a Ge vacancy near the interface of pseudomorphic Ge on Si(001), 2.2 Å into the Ge from interface 1, at a site bonded to 4 Ge | HSE06 (remark: one site in one model; this method missed its lab check) | optical (vertical) transition level ε_opt(-2→-1) above the valence band edge of Ge: 0.16 eV | relaxation energy after the vertical transition from charge -2 to -1: 0.13 eV | mass-weighted displacement ΔQ between charge states -1 and -2: 3.0 amu^½ Å
near-interface O interstitial in Al2O3/Ge(001), 0.1 Å into the amorphous Al2O3 from interface 2, the lower (001) face of Ge against Al2O3, bonded to 1 Al + 2 Ge at charge 0, bonded to 2 Ge at charge -2 | HSE06 (remark: one site in one model; a metastable level; includes a wider rearrangement of the stack; its rebonding leaves an atom further out short of a bond; the defect moves or rebonds away from this site; not converged with the cell's size; this method missed its lab check) | optical (vertical) transition level ε_opt(-1→-2) above the valence band edge of Ge: 0.66 eV | relaxation energy after the vertical transition from charge -1 to -2: 0.21 eV | mass-weighted displacement ΔQ between charge states -1 and -2: 3.0 amu^½ Å